First-principles data

When CdSiSb2 [I-42d] is calculated with HISS, the calculated VBM–CBM gap is 1.22 eV.
When W-site Mo (Mo_W) (next to 6 Te) in STe₃W₂ [#164] (1-in-12 replacement) is calculated with r²SCAN+rVV10, the unit-cell edge length a is 3.439 Å, the unit-cell parameter c is 27.68 Å, the mean dopant-site bond length (CN = 6) is 2.702 Å and the ΔV/V (per-atom volumes) is 0.064 %.
We ran DFT (r2SCAN) on a (112̄0)-oriented surface of C₂Hf₃NbSi₂ [#156] (6.4 Å thin film) and found that its surface energy per unit area is 2.28 J/m2.
We ran HSE06+D3(BJ) on neutral interstitial Ta (Taᵢ) in TaCl₄ (tantalum(IV) chloride) [#12] (periodic cell with 40 atoms) and found that its net spin magnetisation per cell is 1 μB.